Calculated properties

crystal; case; method; remark; result
Si vacancy near the Al2O3/4H-SiC(0001) interface; distance 3.3 Å into the 4H-SiC layer from interface 1, 4H-SiC Si-face (0001) / Al2O3, site with 4 bonds to C; DFT-HSE06; "one site in one model; the defect moves or rebonds away from this site; this method missed its lab check"; "optical charge-transition level from charge +2 to +1, relative to the 4H-SiC VBM 1.81 eV; Franck-Condon relaxation energy in charge state +1 after the vertical transition from +2 0.43 eV; optical charge-transition level from charge +1 to +2, relative to the 4H-SiC VBM 0.94 eV; Franck-Condon relaxation energy in charge state +2 after the vertical transition from +1 0.45 eV; ΔQ (+2/+1) 1.1 amu^½ Å"
H at an interstitial site near the interface between (1-100)-oriented 4H-SiC and its SiO2 overlayer; 1.8 Å from interface 2 in a-SiO2, bonded to 1 O for q = +1 and to 1 C for q = -1; DFT-HSE06; "one site in one model; the H stays a proton, with its electrons on the stack's own atoms; not converged with the cell's size; its depth differs with its charge; this method missed its lab check; includes rebonding"; "optical charge-transition level from charge 0 to -1, relative to the 4H-SiC VBM 2.53 eV; Franck-Condon relaxation energy in charge state -1 after the vertical transition from 0 1.57 eV; ΔQ (0/-1) 6.0 amu^½ Å"